Simulation summary

AuGeTe4 (No. 12), (010)-plane biaxial strain: +1.2%
functional: DFT-PBEsol
longest distance from Te to its first shell of neighbours: 3.316 Å
strain normal to the (010) plane: -1.241 %

ordered Cd0.25Zn0.75Se0.25Te0.75 (No. 25)
functional: PBEsol+SOC
electron effective mass: 0.06 m_e